monoclinic Ag3CsSe2 [C2/m] was studied in r2SCAN meta-GGA, where its enthalpy of formation equals -0.5 eV per atom.

The (111) surface of L12 FePd3 [Pm-3m] was studied in RPBE, where its E_ads(H) from RPBE equals -0.31 eV, its E_ads(S) from RPBE equals -1.239 eV and its RPBE adsorption energy difference E_ads(H) − E_ads(S) equals 0.93 eV.

H_{i} in orthorhombic GaZr3O [Cmcm] was studied in DFT-LDA, where its binding energy (BE) of one additional H atom equals 0.94 eV, its relaxation volume Ω_rel of an interstitial hydrogen atom equals 1.3 Å3 and its net cell magnetic moment change ΔM for one added H atom equals 0.00 Bohr magnetons.

orthorhombic ZrCuCsS3 [Cmcm] was studied in r²SCAN+rVV10, where its net spin moment equals 0.0 μ_B/atom.

Within HSE06 hybrid DFT, monoclinic InZnGeSb3 [Cm] is found to have a calculated bandgap energy of 0.0 eV.

The (102) surface of BaSe2S [P-421m] was studied in r2SCAN meta-GGA, where its E_surf equals 0.4 J/m^2.

Within r²SCAN+rVV10, rhombohedral SrZrB2O6 [R-3] (remark: with most of the surface rearranged) is found to have an elongation of the Wulff polyhedron of 1, an area fraction of the dominant facet family in the Wulff shape of 66 %, an area-averaged γ of the equilibrium crystal shape (ECS) of 0.92 J/m^2, a ΔEf (5 nm particle) of -3.118 eV per atom and a sphericity of the Wulff shape of 0.90.

AgCuF3 [P21/c] was studied in r²SCAN+U+rVV10, where its atomic volume equals 12 A^3/atom.